Crystal  Symmetry  System  Theory  Remark  Result
HgPb$_{3}$STe$_{3}$  R3m  -  r²SCAN  doubtful: the gap is so narrow that the bands may be inverted  electron effective mass 0.19 mₑ
Hf2GeSb3  P-4m2  -  rev-vdW-DF2  -  electronic DOS in a window of about ±0.2 eV centered on the Fermi energy 0.368 states/eV per atom
AlPd  Pmmn  using the NiAl cell parameters  PBEsol  -  average distance from each atom to its closest neighbor 2.446 angstrom; average nearest-neighbor distance at the 12-coordinate Pd site 2.602 angstrom
TaW$_{3}$  Ama2  -  PBEsol  -  lowest Γ-point phonon frequency excluding acoustic modes (imaginary reported as negative) 104.0 cm^-1; λ$_{e}$-ph 0.498; mean free path l$_{e}$ of conduction electrons at 300 K 4.693 nm
ZrHfN$_{2}$O  I4mm  -  PBEsol  -  K$_{0}$ 161 GPa
AgFr$_{2}$AsCl$_{6}$  Fm$\bar{3}$m  (001) in-plane biaxial strain of +2.4%, no out-of-plane cell relaxation  r²SCAN  -  average distance from each atom to its closest neighbor 2.802 angstrom; minimum first-shell distance around Ag 2.711 angstrom; distance from Ag to its farthest first-shell neighbor 2.839 angstrom
CdPt$_{4}$Ba  F$\bar{4}$3m  (001) biaxial strain, ε = +2%  AM05  -  calculated band-gap energy 0.00 eV
Rh$_{3}$Ta$_{2}$Y  P4/mmm  -  HSE06  -  K$_{0}$ 158 GPa
In$_{2}$ZnS$_{2}$Se$_{2}$  P1  P = 4 GPa  SCAN0  -  calculated lowest direct band-gap energy E$_{dir}$ 3.158 eV
Ta2Nb4Mo5W  Cm  -  HSE06  -  calculated band-gap energy 0.00 eV
Hf$_{2}$Ca$_{3}$O$_{7}$  I4/mmm  -  WC  -  m$_{h}$* (harmonic average over directions) 1.323 mₑ
Al$_{7}$AuCa$_{2}$  P$\bar{4}$m2  -  OFR2  doubtful  electronic DOS in a window of about ±0.2 eV centered on the Fermi energy 0.180 states/eV per atom
TiCu2Ni2  I4/mmm  -  r2SCAN+rVV10  -  electronic DOS in a window of about ±0.2 eV centered on the Fermi energy 0.784 states/eV per atom; spin polarisation near the Fermi level 24.30 %; maximum spin magnetic moment on a single atom 0.251 Bohr magnetons
FeCr$_{2}$  P$\bar{3}$m1  P = 2.5 GPa  PBEsol  -  mean atomic volume 10.8 Å^3/atom
AlIrMnTa  F$\bar{4}$3m  uniaxially strained by -0.75% along [111]  LAK  -  calculated lowest direct band-gap energy E$_{dir}$ 0.968 eV
Zn$_{3}$SSe$_{2}$  I$\bar{4}$m2  (001) biaxial strain, ε = +2.4%  evGW0@r2SCAN  -  calculated lowest direct band-gap energy E$_{dir}$ 2.806 eV
AlMn$_{2}$Ge  I4mm  uniaxially strained by +2% along [110]  HSEsol  -  calculated band-gap energy 0.00 eV
ZrTiGeS6  P3m1  -  HSE06+D3(BJ)  -  C13 11.84 GPa; C33 53.20 GPa; C44 17.68 GPa; ν$_{H}$ 0.211
ordered Sn$_{0.75}$Ge$_{0.25}$S$_{2}$  C2  -  PBEsol  -  polycrystalline P-wave velocity 2.671 km/s; polycrystalline shear wave velocity 1.524 km/s; Debye characteristic temperature from elastic data 168.6 K
Zn$_{3}$CdS$_{3}$Se  R3m  -  PBEsol  -  formation energy from the elements -0.73 eV atom⁻¹
NaSbOCl$_{4}$  C2/m  -  HSE06+D3(BJ)  -  lowest Γ-point phonon frequency excluding acoustic modes (imaginary reported as negative) 28.59 cm^-1
AlB$_{4}$N$_{5}$  I$\bar{4}$  (001) biaxial strain, ε = +4.5%  PBEsol  without LO-TO splitting  highest phonon wavenumber at q = 0 (without LO–TO splitting) 969 cm^-1
Cu$_{3}$Pt$_{2}$Ba  P6/mmm  -  r²SCAN  -  electronic DOS in a window of about ±0.2 eV centered on the Fermi energy 0.284 states/eV per atom; intraband plasma frequency ω$_{p}$ (isotropic average) 4.639 eV; intraband plasma frequency ω$_{p}$ (E ∥ ab) 4.122 eV; unscreened plasma frequency along c 5.530 eV; mean ρ$_{0}$ × λ over crystal directions 18.05 10⁻¹⁶ Ω m²; ρλ figure of merit for basal-plane transport 21.47 10⁻¹⁶ Ω m²
K2Na2SnO4  C2/m  on the lattice of K2Na2PbO4  PBEsol  -  calculated lowest direct band-gap energy E$_{dir}$ 1.320 eV